First-principles data

PBE+D3(BJ) predicts that Sb2SeSTe [P2/m] has a mean bond length at the Se site for 3-fold coordination of 2.812 Å and a mean bond length at the S site for 3-fold coordination of 2.691 Å. r2SCAN+D3(BJ) gives ordered GaTe$_{0.25}$Se$_{0.5}$S$_{0.25}$ [Cm] a mean bond length at the Se site for 3-fold coordination of 2.465 Å and a mean bond length at the Te site for 3-fold coordination of 2.607 Å. PBE+D3(BJ) gives ordered SnPtS$_{2}$Te$_{0.75}$Se$_{1.25}$ [Cm] a mean bond length at the Se site for 3-fold coordination of 2.581 Å and a mean bond length at the Te site for 3-fold coordination of 2.791 Å. PBE+D3(BJ) predicts that ordered Sb$_{2}$Se$_{0.5}$STe$_{1.5}$ [P1] has a mean bond length at the Se site for 3-fold coordination of 2.827 Å. PBEsol predicts that BaSeO$_{3}$ (barium selenite) [P2$_{1}$/m] has a mean bond length at the Se site for 3-fold coordination of 1.719 Å. r2SCAN+D3(BJ) predicts that ordered HfSnS$_{1.5}$Te$_{2}$Se$_{0.5}$ [Pm] has a mean bond length at the Se site for 3-fold coordination of 2.696 Å and a mean bond length at the Te site for 3-fold coordination of 2.918 Å. PBE gives Ge$_{6}$S$_{4}$Se$_{2}$Sn$_{3}$Te$_{3}$ [Cm] a mean bond length at the Se site for 3-fold coordination of 2.824 Å and a mean bond length at the S site for 3-fold coordination of 2.661 Å. PBE+D3(BJ) gives Bi4Sb4S6Te5Se [Pm] a mean bond length at the Se site for 3-fold coordination of 2.855 Å and a mean bond length at the Te site for 3-fold coordination of 3.099 Å. r2SCAN+D3(BJ) gives Hf2ZrSTe3Se2 [Cm] a mean bond length at the Se site for 3-fold coordination of 2.674 Å and a mean bond length at the Te site for 3-fold coordination of 2.884 Å. PBE+D3(BJ) gives ordered W$_{0.25}$Mo$_{0.75}$Se$_{1.5}$Te$_{0.5}$ [Pm] a mean bond length at the Se site for 3-fold coordination of 2.536 Å. rev-vdW-DF2 gives ordered GeS$_{0.5}$Te$_{0.375}$Se$_{0.125}$ [Cm] a mean bond length at the Se site for 3-fold coordination of 2.584 Å and a mean bond length at the Te site for 3-fold coordination of 2.760 Å. PBE predicts that Sb$_{2}$SeTe$_{2}$ [P2$_{1}$/m] has a mean bond length at the Se site for 3-fold coordination of 2.831 Å.